| Crystal | Symmetry | Method | Result |
|---|---|---|---|
| TaW₃ | Cmcm | r²SCAN | interband ε2 (0.5 eV) 44; interband ε2 (0.75 eV) 31; interband ε2 (1 eV) 32; interband ε2 (1.25 eV) 34; interband ε2 (1.5 eV) 31; interband ε2 (2 eV) 20 |
| SrCaAuAl | Amm2 | r²SCAN | interband ε2 (0.5 eV) 44; interband ε2 (0.75 eV) 34; interband ε2 (1 eV) 25; interband ε2 (1.25 eV) 17; interband ε2 (1.5 eV) 12; interband ε2 (2 eV) 8.2 |
| Ba₃Rh₄Ga₄ | I4̄3m | r²SCAN | interband ε2 (0.5 eV) 68; interband ε2 (0.75 eV) 44; interband ε2 (1 eV) 16; interband ε2 (1.25 eV) 20; interband ε2 (1.5 eV) 23; interband ε2 (2 eV) 11 |
| filled skutterudite LaRu4As12 | Im-3 | r²SCAN | interband ε2 (3 eV) 22; interband ε2 (5 eV) 15 |
| SrCu3Ru4O12 | Im-3 | r²SCAN | interband ε2 (3 eV) 5.3; interband ε2 (5 eV) 5.6 |
| La₄Te₃ | I4̄3d | r2SCAN+rVV10 | interband ε2 (3 eV) 3.8; interband ε2 (5 eV) 9.6 |
| SrMg₂Si₂ | P2₁/m | r²SCAN | interband ε2 (3 eV) 24; interband ε2 (5 eV) 5.7 |
| La₄IrTe₂S | P2/m | r2SCAN+rVV10 | interband ε2 (0.5 eV) 31; interband ε2 (0.75 eV) 15; interband ε2 (1 eV) 7.5; interband ε2 (1.25 eV) 5.0; interband ε2 (1.5 eV) 5.2; interband ε2 (2 eV) 3.9 |